compound, symmetry, system, functional, remark, result
Ca3Sc3ZnS8, "R-3m, No. 166", "neutral S self-interstitial, 60-atom supercell, referenced to the pure elements", PET-OMAD-S (machine-learned potential), -, formation energy 1.01 eV
BiSb3Se4Te2, "Cm, No. 8", -, r²SCAN+rVV10, -, computed band gap 0.64 eV
Ti2TaSi6, "C222, No. 21", "neutral antisite Ta on the Ti sublattice, 36-atom supercell, referenced to the pure elements", DFT-r2SCAN, -, formation energy 0.05 eV
Cd2SPo, "I-42d, No. 122", -, DFT-r2SCAN, -, hole mass (harmonic mean over directions) 0.127 m_e; shear modulus (Hill average) 14.02 GPa; Young's modulus (Hill average) 38.17 GPa; elastic constant C11 57.07 GPa; elastic constant C12 39.98 GPa; elastic constant C13 40.87 GPa
Rb3LaCl6, "C2/m, No. 12", "(010) facet, slab thickness = 16.0 Å", DFT-r2SCAN, -, ionization potential 7.21 eV
ordered CdS0.75Se0.25, "P-4m2, No. 115", "neutral vacancy on the Cd sublattice (next to 2 S and 2 Se), supercell size: 32 atoms", DFT (LDA), "doubtful: the moment doesn't fit the electron count, so bands are partly filled on this k-mesh", net spin moment of the cell 0.571 μB; largest spin moment on one atom 0.080 μB
Ca2Rh4InSb3, P-4m2, "neutral Sb vacancy (4-fold site), 30-atom cell", DFT-PBEsol, -, density of states within about 0.4 eV of the Fermi level 0.583 states/eV per atom
HfVAu4, "P4/mmm, No. 123", "(110) facet, slab thickness = 7.4 Å", DFT-HSE06, -, computed band gap 0.00 eV
Fr4TlF5, I4, "neutral F vacancy (5-fold site), 40-atom cell, from the pure elements", r²SCAN+rVV10, -, formation energy 5.26 eV
ZnAlPS, R3m, "(11-20) surface, 13.4 Å film", DFT (LDA), -, computed smallest direct gap 1.982 eV
Sc3CrS6, "R-3, No. 148", -, PBEsol+SOC, -, "largest spin moment on one atom 2.763 μB; largest orbital moment on one atom, in size 0.027 μB"
BaSrCdPBi, "Cmc21, No. 36", -, PET-OMat-S (machine-learned potential), -, volume 33.4 Å³/atom
BaPdSeS, "P21/m, No. 11", -, GW (G0W0 from r²SCAN), -, computed band gap 0.91 eV
CaPd4Ga2Al, "R-3m, No. 166", "neutral antisite Al on the Ga sublattice, 32-atom supercell, referenced to the pure elements", DFT-PBEsol, doubtful: a reported test of magnetic order or of stability may not show what is said of it, formation energy -0.49 eV
BaAu2SnS4, "C2221, No. 20", -, DFT-HSE06, -, computed widest gap near the Fermi level 1.803 eV; computed gap between filled and empty levels 1.803 eV
TlCO2H, Pnna, "(001) surface, 5.8 Å film", WC, -, ionization potential 6.32 eV